DFT results

## trigonal Mo2 Nb1 P4 Ta1 (space group P3m1), neutral native Nb interstitial, 48-atom cell
MS0 results
remark: doubtful: a label or description may not fit the structure that was computed
density of states within about 0.4 eV of the Fermi energy: 0.424 states/eV per atom

## cubic Cl6 Cs2 Mn1 Tl1 (space group Fm-3m), neutral Tl antisite on the Cs site, 40-atom cell
HSE06 results
density of states within about 0.4 eV of the Fermi energy: 0.142 states/eV per atom
spin polarisation near the Fermi level: 85.63 %
net spin magnetisation per cell: 16 μB
maximum site-projected spin moment: 4.249 μB